DFT results

compound, symmetry, case, functional, result, measured
Tl6IrO12, R-3, -, hybrid DFT (HSE06), theoretical least direct gap 0.89 eV, -
Sb2O3, #12, nonmagnetic calculation, r²SCAN+rVV10, density 4.83 g/cm³; cohesive energy 4.19 eV/atom, "Sb2O3 (phase not stated): density 5.5 g/cm³ (specific gravity, commercial pigment or extender grade), cohesive energy 4.14 eV per atom (heats of formation)"